Co<sub>6</sub>Mn<sub>5</sub>Si (space group No. 71) by r²SCAN → lattice constant a 3.989 Å, lattice constant b 5.658 Å, lattice constant c 11.98 Å
VNb<sub>2</sub>C<sub>2</sub> (space group No. 12) by r²SCAN → lattice constant a 9.780 Å, lattice constant b 4.513 Å, lattice constant c 6.031 Å, density 7.091 g/cm³, mean distance to the nearest neighbour 2.048 Å, β of the conventional cell 113.4 °
LaPd4Se2 (space group P42/mnm), K substituting for La, 1 in 4 by r²SCAN → lattice constant a 7.887 Å, lattice constant c 4.139 Å, mean distance from the doped site to its 18 nearest neighbours 3.416 Å, change in volume per atom 0.564 %
Hf3In (space group P63/mmc) by r²SCAN → lattice constant a 6.254 Å, lattice constant c 5.093 Å, density 12.52 g/cm³, mean distance to the nearest neighbour 3.119 Å, mean distance from In to its 12 nearest neighbours 3.123 Å